VSbO4 in P-1 by r²SCAN+D4 -> calculated density 4.51 g/cm³ [expt.: VSbO4 (P42/mnm): density = 5980 kg/m³]
CuAu7(SeO3)8 in P-1 by optB86b-vdW -> calculated density 6.57 g/cm³, energy above the lowest-energy combination of other phases 42 meV atom⁻¹